[r2SCAN-L] Ca2Pd4SnSi3 (space group P-4m2), Ge substituting for Si (5-fold site), 1 in 12: DOS within ~0.4 eV of EF = 0.470 states/eV per atom
[r2SCAN+rVV10] Rh3Ni2CuAl6 (space group C2/m): formation enthalpy = -0.80 eV per atom
[LDA] monoclinic InSb₃STe₅ (space group Cm), freestanding sheet, 3 layers (remark: doubtful: the gap is so narrow that the bands may be crossed or inverted): calculated electronic band gap = 0.14 eV
[TM] orthorhombic SnZrSe₄ (space group Pmn2₁), freestanding sheet, 1 layer (remark: doubtful: it includes the strain energy of another functional's geometry): formation enthalpy = -0.82 eV per atom
[GGA-PBEsol] trigonal Nb₂TaN₃ (space group P3̄m1): DOS within ~0.4 eV of EF = 0.206 states/eV per atom
[r2SCAN+SOC] trigonal Al₃ZnSc₃Ge₂ (space group P31m), neutral native Al interstitial (Alᵢ), 27-atom cell: DOS within ~0.4 eV of EF = 0.435 states/eV per atom
[PBEsol+DMFT] hexagonal Cr₆MgP₄ (space group P6̄m2), neutral vacant P site (VP) (6-fold site), 33-atom cell: long-time d-shell moment in the paramagnet (maximum over sites) = 0.851 μ_B, largest instantaneous d-shell magnetic moment = 2.154 μ_B
[optPBE-vdW] trigonal Zn₆IrCa₂ (space group P3̄m1), (0001) slab, 17.9 Å film: DOS within ~0.2 eV of EF = 0.488 states/eV per atom
[r²SCAN] orthorhombic CaBa₂F₆ (space group Immm), (010) slab, 5.9 Å film: surface energy γ = 0.68 J m⁻²
[MACE-MPA-0 (machine-learned potential)] Sr2CdO3 (space group P-3m1), (10-10) surface, 6.1 Å film (remark: doubtful: the cells may differ in a second way, such as a distortion that only some of them made, so their differences needn't come from the stated change): surface energy γ = 1.04 J m⁻²
[HISS] monoclinic Sn₃TiSAsSe₆ (space group Cm), close pair (remark: doubtful: it includes the strain energy of another functional's geometry): E_int of the pair (< 0 for attraction) = -1.282 eV
[r²SCAN] monoclinic Ni₅LiCs₄S₈ (space group Cm), far pair: shortest Li···Li pair distance d_min = 8.401 Å
[TM] anti-CdI2-type Ti₂O, Ti-site Pb (PbTi), 1 in 18 (remark: doubtful: it includes the strain energy of another functional's geometry): substitutional energy = 3.32 eV
[r2SCAN+D3(BJ)] rhombohedral TaSe₂H (space group R3m), freestanding sheet, 3 layers (remark: doubtful): electron affinity (EA) = 3.79 eV
[GGA-PBEsol] monoclinic ZrHf₅N₆ (space group Cm): DOS within ~0.4 eV of EF = 0.240 states/eV per atom
[GGA-PBEsol] tetragonal ZnFeLa₂C (space group P4/mmm), Zn-site Ga (GaZn), 1 in 6 (remark: doubtful): electron spin polarization in an energy window around EF = -3.70 %